DFT results

When MoPtNi2 (space group No. 25) is calculated with HSE06 hybrid DFT, the DOS near EF (about ±0.2 eV) is 0.768 states/eV per atom and the mean carrier speed at the Fermi energy is 3.477 10⁵ m/s.
When BaNiGa2 (space group No. 166) is calculated with HSE06 hybrid DFT, the DOS near EF (about ±0.2 eV) is 0.620 states/eV per atom and the mean carrier speed at the Fermi energy is 5.164 10⁵ m/s.
We ran HSE06 hybrid DFT on BeGeSb2 (space group No. 122) and found that its mean atomic volume is 25.2 A^3/atom.
We ran GFN1-xTB (tight binding) on SnGe3 (space group No. 115) (+3.38% shear deformation between [110] and [001]) and found that its energy relative to the unstrained structure is 3.092 meV per atom and its τ is 1.087 GPa.
We ran HSE06 hybrid DFT on Cd6S5Se (space group No. 157) and found that its E_form is -0.78 eV atom⁻¹.
We ran r2SCAN meta-GGA on Mg2ZnCdSe4 (space group I-4) (remark: without LO-TO splitting) and found that its ω_max(Γ) is 298 cm-1.
When Ba4SbAs (space group No. 123) is calculated with DFT (PBEsol), the bulk resistivity at room temperature is 66.7 μΩ·cm.
When TaAlPt3 (space group No. 63) is calculated with r2SCAN meta-GGA, the min. optical phonon freq. at Γ (imag. as negative) is -28.62 cm-1.